Q: What does HSE06 on r2SCAN geometries give for an O atom (bonded to 1 Ga and 2 Zn; 3.92 Å from the defect) at interstitial H (charge -1; as H on metal; nearest metals Ga at 1.6 Å, Ga at 2.0 Å, In at 2.6 Å, Zn at 3.5 Å and Zn at 3.5 Å) in non-crystalline InGaZnO4 formed by cooling at 270 kelvin per picosecond (remark: such values missed their lab check; a learned potential made the glass; usually not the lowest form at this charge)?
A: The quadrupole coupling C_Q of ¹⁷O is 5.05 MHz.